First-principles data

Calculations on the N$_{\mathrm{Si}}$ defect in β-trisilicon tetranitride (space group P6$_3$/m, hexagonal) (charge -2, spin 1/2, about C1 symmetry, nucleus: N with 2 N at 1.42 to 1.43 Å, part of the defect and with the most spin) with r²SCAN on HSE06 geometries yield a ¹⁴N nuclear quadrupole coupling constant of 4.79 MHz and a net unpaired spin inside the atomic Voronoi polyhedron of 0.642 electrons.